Calculated properties

Ni2Cu5 in C2/m by PET-OMat-S (machine-learned potential) (remark: without LO-TO splitting) => highest zone-center phonon 266 cm⁻¹
MgRuN₂ in R3m by SevenNet-l3i5 (machine-learned potential) (remark: without LO-TO splitting) => highest zone-center phonon 587 cm⁻¹
Re₃S₄Cl in P1̄ by PET-MAD-S 1.6+D3(BJ) (machine-learned potential) (remark: without LO-TO splitting) => highest zone-center phonon 389 cm⁻¹
RuRhAl₂ in P4/mmm by DFT (PBE) (remark: without LO-TO splitting) => highest zone-center phonon 382 cm⁻¹
Nb₄V₂C₃ in C2/m by DFT (PBE) (remark: without LO-TO splitting) => highest zone-center phonon 648 cm⁻¹
YScInN₃ in P3m1 by PET-OMAD-S+D3(BJ) (machine-learned potential) (remark: without LO-TO splitting) => highest zone-center phonon 616 cm⁻¹
HfZr₂CN₂ in Immm by PET-MAD-S 1.6 (machine-learned potential) (remark: without LO-TO splitting) => highest zone-center phonon 556 cm⁻¹
CdHg2Zn2Te5 in Cm by Stillinger-Weber (force field) (remark: without LO-TO splitting) => highest zone-center phonon 265 cm⁻¹
Zr₆CN₅ in C2/m by SevenNet-0 (machine-learned potential) (remark: without LO-TO splitting) => highest zone-center phonon 539 cm⁻¹
ordered LiCl₀.₇₅Br₀.₂₅ in R3̄m by DFT (PBEsol) (remark: without LO-TO splitting) => highest zone-center phonon 416 cm⁻¹
Mn₂CoNiP₂ in P2₁/m by PET-OMat-S (machine-learned potential) (remark: without LO-TO splitting) => highest zone-center phonon 431 cm⁻¹
Cd4ZnS3Se2 in Imm2 by PET-OMAD-S (machine-learned potential) (remark: without LO-TO splitting) => highest zone-center phonon 305 cm⁻¹
ordered Hf₀.₅Zr₀.₅N in C2/m by PET-OMAD-S (machine-learned potential) (remark: without LO-TO splitting) => highest zone-center phonon 549 cm⁻¹
Hf2ZrTi2N5 in Imm2 by PET-OMat-S (machine-learned potential) (remark: without LO-TO splitting) => highest zone-center phonon 548 cm⁻¹
MoSeTe in P6₃mc by DFT-LDA (remark: without LO-TO splitting) => highest zone-center phonon 325 cm⁻¹
Pd₆Ge₂Si in P6̄2m by MACE-MPA-0 (machine-learned potential) (remark: without LO-TO splitting) => highest zone-center phonon 337 cm⁻¹
InGaSSe in R3m by PBE+D3(BJ) (remark: without LO-TO splitting) => highest zone-center phonon 293 cm⁻¹
HfSnS₄ in Imma by MACE-MPA-0 (machine-learned potential) (remark: without LO-TO splitting) => highest zone-center phonon 325 cm⁻¹
KInS2 in I-42d by DFT (PBEsol) (remark: without LO-TO splitting) => highest zone-center phonon 339 cm⁻¹
Ta₃GeSi₅ in C2 by PET-MAD-S 1.6 (machine-learned potential) (remark: without LO-TO splitting) => highest zone-center phonon 391 cm⁻¹
GaAlPSb in R3m by DFT (PBEsol) (remark: without LO-TO splitting) => highest zone-center phonon 378 cm⁻¹
CoCu in P6̄m2 by SevenNet-l3i5 (machine-learned potential) (remark: without LO-TO splitting) => highest zone-center phonon 294 cm⁻¹
VMnB₂ in Amm2 by DFT (PBEsol) (remark: without LO-TO splitting) => highest zone-center phonon 814 cm⁻¹
InBNSb in P3m1 by PET-OMAD-S (machine-learned potential) (remark: without LO-TO splitting) => highest zone-center phonon 844 cm⁻¹
Mo2Re in Fmmm by PET-OMAD-S (machine-learned potential) (remark: without LO-TO splitting) => highest zone-center phonon 238 cm⁻¹
MnFe2Ni3 in P2/m by PET-OMat-S (machine-learned potential) (remark: without LO-TO splitting) => highest zone-center phonon 277 cm⁻¹
PtNiGeSi in Pmc2₁ by MACE-MPA-0 (machine-learned potential) (remark: without LO-TO splitting) => highest zone-center phonon 315 cm⁻¹
WTiO₄ in Pmn2₁ by DFT (PBEsol) (remark: without LO-TO splitting) => highest zone-center phonon 735 cm⁻¹
MgHgSeTe in R3m by DFT (PBEsol) (remark: without LO-TO splitting) => highest zone-center phonon 271 cm⁻¹
Mo3InTe3 in P63/m by PET-OMAD-S (machine-learned potential) (remark: without LO-TO splitting) => highest zone-center phonon 267 cm⁻¹
WMoSe₃Te in Pmc2₁ by PET-MAD-S 1.6+D3(BJ) (machine-learned potential) (remark: without LO-TO splitting) => highest zone-center phonon 326 cm⁻¹
InAl₄P₃As₂ in Imm2 by DFT (PBEsol) (remark: without LO-TO splitting) => highest zone-center phonon 438 cm⁻¹